Simulation summary

Task: estimate the r2SCAN result for orthorhombic Al3 Ni2 U1 (space group #65).
Answer: density of states within about 0.4 eV of the Fermi level 0.624 states/eV per atom and largest spin moment on one atom 2.244 μB

Q: What does r2SCAN give for copper substituting for nickel (CuNi) in B2 NiMn (space group #221) (1/16 substitution)?
A: The density of states within about 0.4 eV of the Fermi level is 0.455 states/eV per atom, the spin polarisation near the Fermi level is -31.27 %, the net spin moment of the cell is 75.04 μB and the largest spin moment on one atom is 3.846 μB.

Task: estimate the r2SCAN result for nitrogen substituting for carbon (NC) (next to 2 Ta and 4 Ti) in orthorhombic C4 Nb1 Ta1 Ti2 (space group #47) (1/16 substitution).
Answer: density of states within about 0.4 eV of the Fermi level 0.277 states/eV per atom

Task: estimate the vdW-DF-cx result for tungsten substituting for titanium (WTi) in trigonal Ir1 Sc1 Ti1 (space group #157) (1/9 substitution).
Answer: density of states within about 0.4 eV of the Fermi level 1.016 states/eV per atom

Q: What does HSE06 give for orthorhombic Nb3 Pd1 Ti4 (space group #47)?
A: The density of states within about 0.4 eV of the Fermi level is 1.153 states/eV per atom.

Q: What does AM05 give for Re substituting for Si in Y5Si3 (space group P63/mcm) (1 in 12)?
A: The density of states within about 0.4 eV of the Fermi level is 0.689 states/eV per atom.

Task: estimate the r²SCAN+rVV10+SOC result for hexagonal C1 Ge3 Mo5 (space group #193).
Answer: density of states within about 0.4 eV of the Fermi level 0.694 states/eV per atom

Q: What does vdW-DF-C09 give for hafnium substituting for titanium (HfTi) in hexagonal Cr2 Si3 Ti3 (space group #193) (1/12 substitution)?
A: The density of states within about 0.4 eV of the Fermi level is 0.760 states/eV per atom.

Task: estimate the PBEsol result for monoclinic N3 O1 Ti8 (space group #12).
Answer: density of states within about 0.4 eV of the Fermi level 0.759 states/eV per atom

Q: What does optB86b-vdW give for indium substituting for gallium (InGa) in orthorhombic Ga1 Mg6 Zn1 (space group #38) (1/8 substitution)?
A: The density of states within about 0.4 eV of the Fermi level is 0.387 states/eV per atom.

Task: estimate the TM result for a neutral missing silver atom (VAg) (site 2 of 2) in tetragonal Ag1 Br3 Rb1 (space group #87) (cell size N_atoms = 30).
Answer: density of states within about 0.4 eV of the Fermi level 0.362 states/eV per atom

Q: What does HSE06 give for a neutral missing selenium atom (VSe) in hexagonal Pb3 Se1 Zr5 (space group #193) (cell size N_atoms = 36)?
A: The density of states within about 0.4 eV of the Fermi level is 0.402 states/eV per atom.

Q: What does r2SCAN give for YHfSb (space group P4/nmm)?
A: The density of states within about 0.4 eV of the Fermi level is 0.697 states/eV per atom.

Q: What does r2SCAN give for orthorhombic In3 Ir5 (space group #65)?
A: The density of states within about 0.4 eV of the Fermi level is 0.806 states/eV per atom.

Q: What does PBEsol give for a neutral missing oxygen atom (VO) in tetragonal Ba7 Bi3 O2 (space group #139) (cell size N_atoms = 24)?
A: The density of states within about 0.4 eV of the Fermi level is 0.675 states/eV per atom.

Q: What does mBEEF give for cubic Al1 Hf1 Mn4 (space group #216)?
A: The density of states within about 0.4 eV of the Fermi level is 0.831 states/eV per atom and the spin polarisation near the Fermi level is 16.46 %.